Simulation summary

rev-vdW-DF2 gives ZnSeO₄ (I4₁/a) (-0.75% uniaxial deformation along [100]) an atomic volume of 12.3 Å3/atom.
PBEsol gives Ti₂MoRh (P4/mmm) (ordered P4/mmm structure with 67% unlike-atom pairs) an atomic volume of 14.7 Å3/atom.
PET-OMat-S (machine-learned potential) gives ordered Cd₀.₇₅Hg₀.₂₅Te (Amm2) an atomic volume of 36.5 Å3/atom.
SevenNet-l3i5 (machine-learned potential) gives NaRuBi₂O₆ (R3) an atomic volume of 14.3 Å3/atom.
PET-MAD-S 1.6 (machine-learned potential) gives BeCdSe₂ (I4̄2d) an atomic volume of 22.1 Å3/atom.
r2SCAN predicts that ZrNiGa (P6₃/mmc) has an atomic volume of 15.9 Å3/atom.
PET-MAD-S 1.6 (machine-learned potential) gives ordered MgS₀.₂Se₀.₂Te₀.₆ (R3m) an atomic volume of 29.8 Å3/atom.
PBEsol gives Ti3NbAl8 (Cm) (-1% uniaxial strain along [010]) an atomic volume of 15.6 Å3/atom.
PBEsol predicts that Ti₃Si₂O (C2/m) has an atomic volume of 13.5 Å3/atom.
PBEsol predicts that NaAg6Sn2 (P4/mmm) has an atomic volume of 20.5 Å3/atom.
PBEsol predicts that CaCuBr6 (R-3) has an atomic volume of 26.7 Å3/atom.
WC predicts that Ni3AuO (Pm-3m) has an atomic volume of 11.1 Å3/atom.
PBEsol gives PbCoS₂ (P4/nmm) (FM ordering) an atomic volume of 18.5 Å3/atom.
MACE-MPA-0 (machine-learned potential) gives CrFe₃ (P6₃/mmc) an atomic volume of 10.9 Å3/atom.
GFN1-xTB (tight binding) gives Ag5FBr4 (I4/mmm) an atomic volume of 24.6 Å3/atom.
PBEsol predicts that Be₂Zn₃S₅ (R3m) (P = 5 GPa) has an atomic volume of 16.3 Å3/atom.
HSE06 predicts that ScPd₂Ga₄ (R3̄m) (-1% uniaxial deformation along [112̄0]) has an atomic volume of 16.7 Å3/atom.
HSE06 predicts that HfWTi₂Si₄ (Pmm2) (P = 6 GPa) has an atomic volume of 14.8 Å3/atom.
SOGGA gives Sr₆TaS₈ (Fm3̄m) an atomic volume of 26.7 Å3/atom.
r2SCAN gives PuGa3 (Pm-3m) an atomic volume of 19.2 Å3/atom.
r2SCAN gives Al₃B₂As₅ (I4̄m2) an atomic volume of 19.0 Å3/atom.
SCAN predicts that LaBi (P4/mmm) has an atomic volume of 31.9 Å3/atom.
PET-OMat-S (machine-learned potential) gives Au₂CdGeS₃Se (Cm) an atomic volume of 24.9 Å3/atom.
HSE06 predicts that NiWAs2 (P63/mmc) has an atomic volume of 15.0 Å3/atom.